Calculated properties

According to EAM (force field), the (001) face of B11 TiCu (11.7 Å thick film) has a surface energy σ of 1.81 J m⁻².